{"formula": "H/Si(100)-(2×1) at one H per dimer atom", "case": "reaction Si-H* + BuPO3H2 → Si-O2P(OH)Bu* + H2 (BuPO3H2 = butylphosphonic acid), supercell area of 1.18 nm²", "xc": "r2SCAN+rVV10", "H-H distance at the transition state (a bond that the reaction forms) [Å]": 1.07, "O-Si distance at the transition state (a bond that the reaction forms) [Å]": 1.77, "Si-H distance at the transition state (a bond that the reaction breaks) [Å]": 1.73, "O-H distance at the transition state (a bond that the reaction breaks) [Å]": 1.16, "lower bound on the transition state's imaginary frequency [cm-1]": 699, "zero-point correction to the transition-state energy (relative to the separated reactants) [eV]": -0.08}
{"formula": "a-SiO₂ (4.1 OH/nm²)", "case": "reaction O-H* + Si3H8 → O-SiH(SiH3)2* + H2, supercell area of 1.45 nm²", "xc": "r2SCAN+rVV10", "remark": "one patch of a glass that a learned potential made; the slab has a lower form", "H-H distance at the transition state (a bond that the reaction forms) [Å]": 1.04, "Si-O distance at the transition state (a bond that the reaction forms) [Å]": 1.82, "O-H distance at the transition state (a bond that the reaction breaks) [Å]": 1.18, "Si-H distance at the transition state (a bond that the reaction breaks) [Å]": 1.75, "lower bound on the transition state's imaginary frequency [cm-1]": 1019, "zero-point correction to the transition-state energy (relative to the separated reactants) [eV]": -0.12}
{"formula": "Si(111)-2×2 with adatoms, otherwise clean", "case": "reaction H* + H* → H2(g) (recombinative desorption) at an adatom and the nearest rest atom (Ge-H and Ge-H), surface supercell of 1.54 nm²", "xc": "r2SCAN+rVV10", "remark": "its electronic state is in doubt", "H-H distance at the transition state (a bond that the reaction forms) [Å]": 0.89, "Ge-H distance at the transition state (a bond that the reaction breaks, shorter of two) [Å]": 1.88, "Ge-H distance at the transition state (a bond that the reaction breaks, longer of two) [Å]": 1.98, "lower bound on the transition state's imaginary frequency [cm-1]": 136}